First-principles data

formula  space group  case  functional  remark  result
Si2ON2  Cmc21  W on Si's site, with the pure elements as reservoirs  HSE06 hybrid DFT  a hybrid suits this metal reservoir poorly; not checked against measurements  ΔH$_{f}$ (E$_{F}$ = E$_{VBM}$ + E$_{g}$/2) 5.30 eV; stable charge state q at midgap E$_{F}$ 0.00 e; defect formation energy at the valence band maximum (q = +2) 0.76 eV; defect formation energy at the valence band maximum (q = +1) 2.30 eV; defect formation energy at the valence band maximum (q = 0) 5.30 eV; defect formation energy at the valence band maximum (q = -1) 10.24 eV
CH$_{3}$NCH$_{2}$(ads) → CH$_{3}$NCH(ads) + H(ads) on the Cu(111) surface  -  -  RPBE//rev-vdW-DF2  not checked against measurements  Δ$_{r}$E for separately adsorbed species 0.57 eV
trimethyl(pyrrolidino)silane adsorbed on amorphous SiO2 with 4.1 F per nm²  -  0.69 intact molecules per nm²  HSE06-D3//r²SCAN+rVV10  not checked against measurements; one small patch, and a learned potential made the glass; the surface is metastable, as it has a lower form  binding energy to the surface (negative if bound) -0.79 eV
Si$_{2}$H$_{6}$ adsorbed on the Ir(111) surface with 3.1 preadsorbed acetylacetonate ligands per nm²  -  1.61 nm² cell, acac: acetylacetonate  r²SCAN+rVV10//rev-vdW-DF2  the same calculation in rev-vdW-DF2 missed its lab check on clean surfaces; it may split as it lands; the layer has a lower arrangement that the search missed; the search may have missed a lower arrangement of the layer  ΔE$_{ads}$ (negative for stable adsorption) -0.35 eV
gaseous Si(tBu)Cl2  -  name: (tert-butyl)dichlorosilicon  PBE0-D3(BJ)//ωB97X-D3(BJ)  this method's mean absolute error is over its lab check's limit  adiabatic electron affinity EA_ad 2.10 eV
AlN(10-10), with one OH on each top Al and one H on each top N, after replacing 2.2 OH per nm² by Cl  -  reaction OH(surface) + HCl(g) → Cl(surface) + H2O(g), 0.93 nm² slab cell  RPBE//r²SCAN+rVV10  not checked against measurements; the starting surface has a lower form  mean reaction energy between zero coverage and this coverage -0.09 eV; ΔE$_{r}$ averaged over the coverage interval starting at 1.1 nm⁻² and ending at this coverage -0.07 eV
amorphous Si$_{3}$N$_{4}$ surface with 4.3 NH$_{2}$ nm⁻² and 4.3 NH nm⁻²  -  reaction N-H* + Hf(NMe2)4 → N-Hf(NMe2)3* + HNMe2 (Hf(NMe2)4 = tetrakis(dimethylamido)hafnium) at a full inhibitor layer of butyltrihydroxysilane (bound by Si(nBu)(OH)3 + NH2* → SiC4H11O3* + NH3; 3.4 per nm²), less one molecule per cell,, in-plane cell area 1.16 nm²  optB88-vdW//r²SCAN+rVV10  not checked against measurements; its edge-sharing tetrahedra may be unusually reactive; one patch of a glass that a learned potential made; the reference layer relaxed to a lower form; the separated products may be too high; the slab has a lower form  reaction energy between isolated reactants and isolated products -0.33 eV
the aqueous cleavage of the Si-O bond of SiF3-OSi(OSiH3)3 (a cluster model of SiO2) by acid hydrolysis with H3O⁺  -  3 further explicit waters, etchant at 1 mol/L, associative path  ωB97M-V/SMD//B3LYP-D4  this method missed its lab check; probably too high, as the hydronium must stay beside the bond  gas-phase electronic energy component of the Gibbs free energy of activation at 25 °C 80.1 kJ mol⁻¹; ΔΔG‡_solv (continuum model, 25 °C) -100.4 kJ mol⁻¹; ZPE part of the Gibbs barrier (25 °C) 16.1 kJ mol⁻¹; ΔH$_{therm}$ contribution to ΔG‡(25 °C) -8.0 kJ mol⁻¹; −TΔ‡S (25 °C) 76.2 kJ mol⁻¹
gaseous Mo(C2H4)(CO)  -  name: carbonyl(ethylene)molybdenum  binary-encounter-Bethe (BEB) theory on Hartree-Fock orbitals with an ωB97M-V threshold  not checked against measurements; Hartree-Fock's electronic state may differ from DFT's; a ground state's spin is unsure  peak total electron-impact ionisation cross-section 14.0 Å²; energy of the electron-impact ionisation cross-section maximum 72 eV
cubic platinum  Fm-3m  interstitial O (O$_{i}$) diffusion  r²SCAN+rVV10 + harmonic transition-state theory on rescaled r²SCAN geometries and vibrations  the same calculation in r2SCAN missed its lab check on diffusivities; run without spin, though r2SCAN would give the crystal moments; most of the impurity would be trapped at vacancies, so a measured diffusivity would be lower  log₁₀ D (D in m²/s) at 100 °C -28.3; log₁₀ D (D in m²/s) at 400 °C -18.3; log₁₀ D (D in m²/s) at 800 °C -13.7; diffusion E$_{a}$ (local Arrhenius slope, 400 °C) 1.66 eV; common logarithm of the diffusion frequency factor D₀ in m²/s at 400 °C -5.9
H-terminated Si(001)-(2×1) except at the reaction site  -  reaction Ge2H6(g) → GeH3* + GeH3* (dissociative adsorption; GeH3 goes to the Si atom and GeH3 to the C atom) at the two atoms of one dimer (bare Si and bare C), in-plane supercell area 2.36 nm²  transition-state theory on RPBE//r²SCAN+rVV10  r2SCAN+rVV10 missed its lab check on barriers  decadic logarithm of the rate per available site in 1/s, from the gas phase over the barrier, at 1 Torr and 400 °C -5.6; decadic logarithm of the rate per available site in 1/s, from the gas phase over the barrier, at 1 Torr and 600 °C -3.9; decadic logarithm of the rate per available site in 1/s, from the gas phase over the barrier, at 1 Torr and 800 °C -2.8; decadic logarithm of the rate per available site in 1/s, from the gas phase over the barrier, at 1 Torr and 1000 °C -1.9
tetragonal P42/nmc ZrO$_{2}$ with Ga and Nb substituting 3.12% and 3.12% of the cations, respectively  -  fully relaxed, single Zr$_{30}$GaNbO$_{64}$ SQS  r²SCAN+rVV10  -  mean BEC of Ga 3.35 e; mean BEC of Zr 5.44 e; mean BEC of Nb 6.21 e; mean BEC of O -2.70 e
amorphous InGaZnO4 (cooled at 270 K/ps)  -  O atom (bonded to 1 In, 1 Ga and 2 Zn; to 2 In and 2 Zn without the defect; 3.49 Å from the defect) at an O vacancy (charge 0; the missing O was bonded to 1 In, 1 Ga and 2 Zn; nearest metals Ga at 1.5 Å, Zn at 1.8 Å, In at 2.3 Å, Zn at 2.6 Å and Ga at 3.4 Å)  r2SCAN meta-GGA  not checked against measurements; a learned potential made the glass; the structure isn't a minimum in HSE06; includes a lasting rearrangement of the glass; with the core hole its sign may differ  initial-state O 1s binding energy relative to the average for oxygen in the defect-free film 0.06 eV; O 1s binding energy shift in the initial-state approximation, relative to the same atom without the defect 0.33 eV
Br–Sb pair (neutral atoms, isolated)  -  lowest-energy state found, zero impact parameter, as a function of c.m. collision energy  scalar-relativistic PBE0  not checked against measurements  distance of closest approach r$_{0}$ at E = 1 eV 1.951 angstrom; distance of closest approach r$_{0}$ at E = 3 eV 1.871 angstrom; distance of closest approach r$_{0}$ at E = 10 eV 1.701 angstrom; distance of closest approach r$_{0}$ at E = 30 eV 1.475 angstrom; distance of closest approach r$_{0}$ at E = 100 eV 1.180 angstrom; distance of closest approach r$_{0}$ at E = 300 eV 0.923 angstrom
Si-doped Σ9 (114)[1-10] symmetric tilt grain boundary of fcc Rh  -  A = 1.23 nm² per solute  r2SCAN meta-GGA  not checked against measurements; the host has moments that may be an artifact; the fracture surfaces are metastable  FS segregation energy with the solute staying at the site exposed by cleavage, substitutional site in bulk Rh as zero (negative = bound) -0.92 eV
La-Nb co-doped m-HfO$_{2}$ (P21/c), 6.25 cat% La and 6.25 cat% Nb  -  fully relaxed, single Hf$_{28}$La$_{2}$Nb$_{2}$O$_{64}$ SQS  r²SCAN+rVV10  -  mean BEC of La 4.33 e; mean BEC of Hf 5.18 e; mean BEC of Nb 6.19 e; mean BEC of O -2.59 e